{"compound": "CoNiY", "space_group": "Imma", "system": "(001) slab", "method": "r2SCAN", "surface energy [J/m²]": 1.62}
{"compound": "GePt₅", "space_group": "C2/m", "system": "Al at an interstitial site (Alᵢ)", "method": "r2SCAN", "remark": "with one Ge atom pushed out of its site, with the framework broken", "binding energy of one added Al atom [eV]": 0.33}
{"compound": "tantalum(III) nitride (TaN)", "space_group": "P6₃/mmc", "system": "(101̄0) slab", "method": "r2SCAN", "surface energy [J/m²]": 1.54}
{"compound": "BiInSn₃", "space_group": "P2₁/m", "system": "(101̄) slab", "method": "RPBE", "surface energy [J/m²]": 0.18}